Calculated properties

crystal  symmetry  case  theory  strain energy per atom [meV per atom]  mean in-plane stress σ_∥ (positive = tensile) [GPa]
CoNi4Si10  I4/mmm  -2% biaxial strain in the (001) plane  PET-OMat-S (machine-learned potential)  4.648  -2.907